First-principles data

## short-circuited TiN(111)/Hf<sub>0.5</sub>Zr<sub>0.5</sub>O<sub>2</sub>(001)/TiN(111) capacitor with a polar Pca2_1 film and Ti-terminated electrodes, 8 cation planes thick, ordered alloy, rock-salt TiN strained to fit the film, abrupt single-domain model, polarization counted from cubic fluorite, with V in place of all the outermost cations and 1/2 O added for each outermost cation at its top interface, polarized toward the top interface
LDA on r2SCAN+rVV10 geometries results
remark: the same calculation in HSE06 missed its lab check; sensitive to spin
electron SBH at the interface on the tail side of the polarization vector: 0.83 eV
electron barrier Φ<sub>e</sub> at the interface with positive bound polarization charge: 1.64 eV
Φ<sub>p</sub> (P pointing away from the interface): 3.18 eV
hole SBH at the interface on the head side of the polarization vector: 2.37 eV

## wurtzite-phase Al<sub>0.67</sub>Sc<sub>0.33</sub>N(0001) layer between two molybdenum (110) contacts held at the same potential, 8 cation planes thick, ordered alloy with zigzag chains of the rarer cation, bcc Mo strained to fit the film, abrupt single-domain model, with Al in place of all the outermost cations at its top interface, polarized away from the top interface
PBEsol with a finer k-mesh on r2SCAN+rVV10 geometries results
remark: the same calculation in HSE06 missed its lab check
electron SBH at the interface on the tail side of the polarization vector: 0.74 eV
electron barrier Φ<sub>e</sub> at the interface with positive bound polarization charge: 1.19 eV
Φ<sub>p</sub> (P pointing away from the interface): 2.17 eV
hole SBH at the interface on the head side of the polarization vector: 1.71 eV